Calculations on W4Ag (space group I4/mmm) with DFT-r2SCAN yield an electronic density of states near the Fermi level (within about 0.2 eV) of 0.822 states/eV per atom, a free-carrier plasma energy averaged over all directions of 3.830 eV, an unscreened plasma energy in the basal plane of 3.689 eV, a ħω_p,c of 4.099 eV, a ρ0λ averaged over transport directions of 12.23 10⁻¹⁶ Ω m² and an ab-plane ρ × λ of 12.76 10⁻¹⁶ Ω m².
Calculations on NiPtAs2 (space group No. 164) with DFT-HSE06 yield an electronic density of states near the Fermi level (within about 0.2 eV) of 0.354 states/eV per atom, an average band velocity magnitude at EF of 7.918 10⁵ m/s, a Hill-averaged shear modulus GH of 41.52 GPa, an isotropic Young's modulus in the Voigt–Reuss–Hill (VRH) scheme of 114.4 GPa, a C11 of 215.5 GPa and a C12 of 136.1 GPa.